Calculated properties

Rb2SrSn2Se4 (C2/m), (010) surface, 4.2 Å film | PET-OMat-S (machine-learned potential) | γ_surf 0.20 J m⁻²
rhombohedral Ba₂Pd₆AlSb (barium palladium aluminum antimonide) (R3̄m), (112̄0) slab, 13.7-Å-thick slab | DFT (r2SCAN) (remark: doubtful: the cells may differ in a second way, such as a distortion that only some of them made, so their differences needn't come from the stated change) | γ_surf 0.86 J m⁻²
GdP5 (P21/m), (001) surface, 5.2 Å film | CHGNet 0.3.0 (machine-learned potential) (remark: doubtful: the cells may differ in a second way, such as a distortion that only some of them made, so their differences needn't come from the stated change) | γ_surf 0.26 J m⁻²
rhombohedral Mg-Sc-Pd-Sn compound MgScPd₄Sn₂(112̄0) slab (R3̄m), 4.6-Å-thick slab | DFT (r2SCAN) | γ_surf 1.04 J m⁻²